rhombohedral Nb3HfO8 in No. 166 by DFT-PBEsol → electronic density of states near the Fermi level (within about 0.4 eV) 0.638 states/eV per atom